Formula  Symmetry  Functional  Result
Zn3Cu2Gd  P6/mmm, #191  r2SCAN meta-GGA  plasma frequency 5.17 eV; rms Fermi velocity 6.01 ×10⁵ m/s; resistivity times mean free path 12.0 ×10⁻¹⁶ Ω m²; lowest plasma frequency 4.78 eV; highest plasma frequency 5.86 eV; resistivity times mean free path along best axis 9.67 ×10⁻¹⁶ Ω m²
MoPt6Zn  P4/mmm  r2SCAN meta-GGA  reflectance (450 nm) 70 %; reflectance (550 nm) 67 %; reflectance (633 nm) 67 %; reflectance (650 nm) 67 %
SnRhY2  P21/m, #11  r2SCAN meta-GGA  elastic constant (C44) 42.3 GPa; elastic constant (C55) 33.7 GPa; elastic constant (C66) 30.2 GPa; elastic constant (C15) -6.1 GPa; elastic constant (C25) 6.4 GPa; elastic constant (C35) 7.1 GPa
URbF5  P21/c, #14  HSE06 hybrid DFT  sizes of the largest moments within atomic spheres (U) 1.66 μB
Cr2RbCs2Cl7  I4/mmm, #139  r2SCAN+U+rVV10  electrons per atom (filled shells, Cs 5p) 6.0; band centre from the Fermi level (filled shells, Cs 5p) -8.78 eV; electrons per atom (filled shells, Rb 4p) 6.0; band centre from the Fermi level (filled shells, Rb 4p) -11.19 eV; electrons per atom (filled shells, Cr 3d) 4.6; band centre from the Fermi level (filled shells, Cr 3d) -2.55 eV
GdBrCl2  C2/m  r2SCAN+rVV10  Neel temperature 3.1 K; mean field temperature 7.6 K; Curie Weiss temperature -7.8 K; magnon bandwidth 0.56 meV; fastest magnon speed 0.25 km/s; slowest magnon speed 0.03 km/s
Al3PtY2  R-3m, #166  r2SCAN meta-GGA  volume 19.3 Å³ per atom
NiPt2Se6  C2/m  r2SCAN+rVV10  field gradient Vzz (Ni) 1.34 ×10²¹ V/m²; field gradient's asymmetry (Ni) 0.92; quadrupole coupling size (Ni) 5.25 MHz; highest NQR line (Ni) 2.97 MHz
BaPd2O4  I41/a  r2SCAN meta-GGA  volume 14.6 Å³ per atom
CdLiKO2  C2/m, #12  r2SCAN meta-GGA  mean Bader charge (K) 0.81 e; mean Bader charge (Li) 0.88 e; mean Bader charge (Cd) 1.05 e; mean Bader charge (O) -1.37 e
Mg6ZnGa5  Cmmm  r2SCAN meta-GGA  colour CIELAB (L*) 87; colour CIELAB (a*) 5; colour CIELAB (b*) -5; colour CIELAB (C*) 7
Pr5Si3N9  Cmce, #64  r2SCAN meta-GGA  formation energy -1.50 eV per atom
CrAgLi4Cl8  Cmmm, #65  r2SCAN+U  effective density of valence states at 300 K 4.2e+20 per cm³; distance to the next valence band of its spin 0.02 eV; distance to the valence top of the other spin 0.00 eV
CsLi2Cd2Cl7  I4/mmm  r2SCAN+rVV10  formation energy -1.83 eV per atom
LaPtZn2Si  Imm2  r2SCAN meta-GGA  plasma frequency 4.88 eV; rms Fermi velocity 6.05 ×10⁵ m/s; resistivity times mean free path 13.5 ×10⁻¹⁶ Ω m²; lowest plasma frequency 4.58 eV; highest plasma frequency 5.15 eV; resistivity times mean free path along best axis 11.8 ×10⁻¹⁶ Ω m²
orthorhombic NiMnGe  Pnma, #62  r2SCAN meta-GGA  shear modulus 52.7 GPa; Young's modulus 138 GPa; Poisson ratio 0.31; density 7.83 g/cm³; hydrostatic bulk modulus 117 GPa; universal anisotropy index 0.52